Computed values

1. Rh2CoGe in I4/mmm: PBEsol net magnetization 0.54 μB/atom
2. Sr3P4 in Fdd2: r2SCAN+rVV10 net magnetization 0.00 μB/atom
3. LaPd2Ga in Cmcm: r2SCAN net magnetization 0.00 μB/atom
4. VCrAs2 in Pnnm: r2SCAN net magnetization 0.00 μB/atom